{"compound": "monoclinic Zr2N2Te", "space_group": "C2/c", "method": "DFT (r2SCAN)", "crystal density [g/cm3]": 5.76, "decomposition energy ΔEd (compound minus competing phases) [meV/atom]": 15, "atomization energy per atom [eV per atom]": 6.28}
{"compound": "cubic Pt2Sc2O7", "space_group": "Fd-3m", "method": "DFT (r2SCAN)", "crystal density [g/cm3]": 8.20, "decomposition energy ΔEd (compound minus competing phases) [meV/atom]": -57, "atomization energy per atom [eV per atom]": 5.72}
{"compound": "tetragonal Pb4Fe3O8Cl", "space_group": "P4/mbm", "method": "r²SCAN+U", "crystal density [g/cm3]": 8.15, "decomposition energy ΔEd (compound minus competing phases) [meV/atom]": 8, "measured": "Pb4Fe3O8Cl (hematophanite, P4/mmm): density 7.7 g/cm³"}
{"compound": "tetragonal BaTiN2", "space_group": "P4/nmm", "method": "DFT (r2SCAN)", "crystal density [g/cm3]": 5.54, "atomization energy per atom [eV per atom]": 5.59}